Calculated properties

| formula | space group | system | method | remark | result |
|---|---|---|---|---|---|
| hexagonal La2O3 | P-3m1 | F on O's site next to N on O's site, charge -1, spin 1/2, on the O site with 6 La at a mean 2.73 Å and the O site with 4 La at a mean 2.39 Å, about Cs symmetry, nucleus: La with 1 N at 2.33 Å, 5 O at 2.35 to 2.89 Å and 1 F at 2.82 Å, 3.73 Å from the atom with the most spin, mean of 2 alike | HSE06 hybrid DFT | hardly checked against measurements for such a metal; this charge is never the stable one; the defect's images may have set the spin's place; the orbital term is left out, and may be large; the isotropic part lacks core polarization | principal ¹³⁹La hyperfine coupling of smallest magnitude -9.49 MHz; lanthanum-139 principal hyperfine constant A<sub>2</sub> (second largest in magnitude) -13.8 MHz; largest-magnitude principal value of the HFC tensor A(¹³⁹La) -16.4 MHz |
| reaction Ni(CH2CHCH2)(Cp)* → Ni(Cp)* + CH2CHCH2* on Ni-terminated δ-Ni2Si(100) (axes b < a < c) precovered with 2.9 N(CH3)2 per nm² | - | slab cell with a surface area of 1.05 nm² | rev-vdW-DF2 | this method missed its lab check on clean surfaces' barriers; the layer rearranges into a higher form than its reference, and a lower one may exist; an adsorbate's ring lies on the surface, and has nearly left its metal; the surface itself rearranges | forward barrier E<sub>a</sub>,fwd, referenced to the adsorbed reactant 0.76 eV |
| an O vacancy near the interface of amorphous Al2O3 on monolayer MoS2 | - | 3.7 Å into the amorphous Al2O3 from interface 1, total charge +1, reaction: H in the O vacancy → the vacancy + H on a nearby anion | HISS | one path at one site in one model; not checked against measurements | forward activation energy 3.40 eV; back-reaction barrier, E<sub>b</sub>,rev 0.37 eV; energy of the final state relative to the initial state 3.03 eV |
| thermal ALD of Ti5Si3 on Si/Ti-terminated Ti5Si3(0001) from Ti(CH3)2Cp2, then Si2H6 | - | doses: 10 Pa for 2 s then 100 Pa for 10 s, with 5 s purges | a mean-field microkinetic model on rev-vdW-DF2 (worse than guessing on published processes) | this model missed its lab check; the model has no sink for the precursor's carbon, so any that stays limits growth; no growth of Ti5Si3, with solid TiC favoured; that may be false, as this functional puts deposition too far uphill | net growth per cycle (GPC) of Si at 100 °C 0.00 atoms/nm²; net growth per cycle (GPC) of Ti at 100 °C 0.00 atoms/nm² |
| reaction H2* → 2 H* on Al-terminated D023-ZrAl3(110) | - | - | harmonic transition-state theory on r2SCAN+rVV10//rev-vdW-DF2 | the same calculation in rev-vdW-DF2 missed its lab check on barriers; DFT didn't follow the whole path | log10 k<sub>f</sub>(200 °C) in s⁻¹ 5.2; log10 k<sub>f</sub>(300 °C) in s⁻¹ 6.0; log10 k<sub>f</sub>(400 °C) in s⁻¹ 6.5; log10 of the site-normalized backward rate constant in s⁻¹ at unit coverages, 300 °C 3.8; log10 of the fraction of gas-phase collisions with the surface that lead to reaction at 300 °C -5.5 |
| Cd-substituted GaSb (F-43m, 1.56% Cd occupancy on the Ga site, 2.7×10²⁰ cm⁻³) | - | periodic doping, neutral charge state, lattice vectors held at pristine r2SCAN+rVV10 values, SOC off | LAK on r2SCAN geometries | not checked against measurements | valence-band shift ΔE<sub>v</sub> relative to the undoped crystal, aligned at the host cores 0.063 eV; Bloch character retained by the valence band edge 95 %; VBM weight on Cd 1.4 %; CBM energy of the doped crystal relative to the pristine CBM, after alignment at the host cores 0.027 eV; retained spectral weight at the conduction band minimum (CBM) 97 %; percentage contribution of cadmium to the conduction band minimum (CBM) 0.1 % |
| clean Si(111)-2×2 with adatoms | - | reaction PH2C(CH3)3(g) → PH2* + C(CH3)3* (dissociative adsorption; PH2 goes to the Si rest atom and C(CH3)3 to the Si adatom) at an adatom and the nearest rest atom (bare Si and bare Si), 1.54 nm² cell | r2SCAN+rVV10 | the surface has already gained unpaired spins | zero-point energy correction to the adsorption energy before reaction 0.04 eV |
| Si–O bond scission of Si(OH)<sub>2</sub>–O by H<sub>3</sub>PO<sub>4</sub> together with the H<sub>3</sub>O⁺ cation in water, cyclic Si(OH)<sub>2</sub>O(SiH<sub>2</sub>O)<sub>2</sub> (cluster model for strained SiO<sub>2</sub>) | - | 3 extra explicit H2O, [preassociated etchant] = 1 M, associative mechanism | PBE0-D3(BJ)/SMD//B3LYP-D4 | this method missed its lab check | G<sub>rel</sub> of the product complex (25 °C, reference: infinitely separated reactants) 7.7 kJ/mol |
| wurtzite AlN with substitutional Ca on 6.25% of cations, charge-compensated by N vacancies on 2.08% of the N sublattice | - | cell relaxed to zero stress, single Al<sub>45</sub>Ca<sub>3</sub>N<sub>47</sub> SQS, lowest-energy polarization inversion path found with no imposed uniformity, 48 f.u. | DFT-LDA | not checked against measurements | polarization reversal barrier 75.5 meV per formula unit |
| O-covered Ir(111) (0.25 ML, fcc sites, 2×2) | - | surface Ir atom (bonded to 9 Ir, and to Br and Ti of the adsorbate; 1.2 Å below the adsorbate-free surface's top heavy atom) beside intact adsorbed TiBr4, adsorbed at a surface density of 0.98 × 10¹⁴ per cm² | r2SCAN on r2SCAN+rVV10 geometries | at best metastable, as a reacted form is lower; a bond of the surface opens | ground-state partial charge on Ir from Bader analysis -0.03 e; Bader charge on Ir in the core-hole state, including the charge of the hole -0.18 e |
| bare tetragonal SrTiO3(001), TiO2-ended | - | ordered monolayer of the phosphonic acid C8H19O3P (R-PO(OH)2 → RPO3H* + H*, R = octyl, H* on a surface anion), 4.95 molecules per nm², 3 per cell | optB88-vdW on rev-vdW-DF2 geometries | this kind of calculation missed its lab check; such changes were mostly too negative; a proton has passed between the heads, so the equation gives their average form | work function shift relative to the uncoated surface, from the vacuum potential step in the absence of band bending -0.74 eV |
| OH-terminated amorphous SiO<sub>2</sub> (4.1 OH nm⁻²) | - | band of the bend of OH bonded to Si (mixed with the Si-O stretch of OH bonded to Si; umbrella of SiH3 bonded to O; the 2nd highest in wavenumber of 3 such; one mode per cell) at the reacting site after the step O-H* + SiH3(NiPr2) → O-SiH3* + HNiPr2, 1.5 nm² per periodic cell | r2SCAN+rVV10 | one small patch, and a learned potential made the glass; the product may have lower forms | proportion of the band due to the named motion 43 % |
| clean Rh(111) | - | band of the bend of CH bonded to two C and Rh (mixed with the C-C stretch of CH bonded to two C and Rh; the 3rd highest in wavenumber of 6 such; 2 modes per cell) at the reacting site after the step RuCp2 → Ru(C5H5)* + C5H5*, 1.0 nm² per periodic cell | rev-vdW-DF2 | not checked against measurements; the product may have lower forms | infrared band strength per cell for out-of-plane polarisation 0.5 km/mol |
| diamond (C) | - | Al<sub>C</sub>–C<sub>i</sub> complex, charge 0, spin 1/2, about C1 symmetry, nucleus: C with 4 C at 1.33 to 1.48 Å, part of the defect, 1.33 Å from the atom with the most spin | HSE06 hybrid DFT | - | smallest-magnitude principal value of the ¹³C hyperfine tensor -18.5 MHz; A(¹³C) principal value (second largest in magnitude) -22.7 MHz; A(¹³C) principal value (largest in magnitude) -29.8 MHz; part of the ¹³C hyperfine constant a<sub>iso</sub> due to core-electron spin polarization 1.48 MHz |
| vitreous Si<sub>4</sub>O<sub>5</sub>N<sub>2</sub> | - | reaction Si-O + HCl → Si-Cl + H-O of one molecule with one Si-O bond, a single typical 1.62 Å bond between the attacked Si (bound to 3 O, 1 N) and the leaving O (bound to 2 Si, bond angle 124°) | PBE0-D3(BJ) on r2SCAN+rVV10 geometries | a learned potential made the glass | theoretical zone-centre energy gap of the cell prior to the molecule's arrival 6.73 eV; theoretical supercell band gap at Γ with the unreacted molecule nearby 6.34 eV |
| monoclinic ZrO<sub>2</sub> | P2<sub>1</sub>/c, No. 14 | Ca<sub>Zr</sub>–Hf<sub>Zr</sub> complex, charge -2, atom: O with 2 Zr at 2.11 to 2.19 Å, 1 Hf at 2.14 Å and 1 Ca at 2.29 Å, 2.1 Å from the defect | r2SCAN ΔSCF | such values missed their lab check | ΔE<sub>B</sub>(O 1s) relative to the same site in the perfect lattice -0.62 eV; O 1s XPS chemical shift vs. the mean of all oxygen sites in the defect-free crystal -0.40 eV; initial-state contribution to the O 1s core-level shift relative to the same site in the perfect crystal -0.72 eV; final-state contribution to the O 1s core-level shift relative to the same site in the perfect crystal 0.10 eV |